Simulation summary

Sn4Se3Te, sheet; r²SCAN; electron affinity: 3.24 eV